Computed values

Mg2WO5 in Cmcm
functional: HSE06
unit cell dimension a: 3.787 Å
b-axis length: 10.10 Å
unit-cell edge length c: 10.02 Å

AgBa3Sr in Pm-3m, no. 221
functional: r²SCAN
unit cell dimension a: 6.605 Å

CaIrO3-type GeMgO3, magnesium-site manganese, 1 in 6
functional: r²SCAN
unit cell dimension a: 2.820 Å
b-axis length: 9.387 Å
unit-cell edge length c: 6.950 Å
mean dopant-site bond length (CN = 8): 2.272 Å
change in cell volume per atom: 1.178 %

beta-MnNi, manganese-site zinc, 12.5% Zn
functional: PBEsol
unit cell dimension a: 2.863 Å
mean dopant-site bond length (CN = 8): 2.497 Å
change in cell volume per atom: -0.644 %

CuBC4N4 in P-43m, Ta substituting for Cu, 1 in 4
functional: r²SCAN
unit cell dimension a: 5.412 Å
mean dopant-site bond length (CN = 4): 1.990 Å
change in cell volume per atom: 1.519 %

ZnIn2 in Fm-3m, Sn substituting for In, 1 in 16
functional: r²SCAN
unit cell dimension a: 6.547 Å
mean dopant-site bond length (CN = 4): 2.827 Å
change in cell volume per atom: 0.238 %

Ge3SeSn2Te4 in R3m, no. 160
functional: HSE06
unit cell dimension a: 4.241 Å
unit-cell edge length c: 55.25 Å
ρ: 6.048 g/cm3
average distance from each atom to its closest neighbor: 2.867 Å
shortest interatomic distance: 2.833 Å

C7Hf5Ta2 in C2/m, no. 12, carbon-site boron (site 4 of 4), 1 in 21
functional: r²SCAN
unit cell dimension a: 5.621 Å
b-axis length: 3.243 Å
unit-cell edge length c: 18.68 Å
mean dopant-site bond length (CN = 6): 2.328 Å
change in cell volume per atom: 0.467 %

gray antimony (Sb), substitutional magnesium, 1 in 32
functional: r²SCAN
unit cell dimension a: 4.311 Å
unit-cell edge length c: 11.73 Å
mean dopant-site bond length (CN = 6): 3.137 Å
change in cell volume per atom: -0.358 %

A-site-ordered perovskite Cu3Fe4O12Sr, copper-site manganese, 1 in 6
functional: r²SCAN
remark: doubtful
unit cell dimension a: 7.308 Å
mean dopant-site bond length (CN = 4): 1.913 Å
change in cell volume per atom: 1.141 %

InN in F-43m, no. 216, nitrogen-site phosphorus, 1 in 16
functional: r²SCAN
unit cell dimension a: 5.052 Å
mean dopant-site bond length (CN = 4): 2.451 Å
change in cell volume per atom: 3.217 %

HfS8Zr3 in P2/m, no. 10
functional: r2SCAN+D3(BJ)
unit cell dimension a: 8.619 Å
b-axis length: 3.663 Å
unit-cell edge length c: 8.656 Å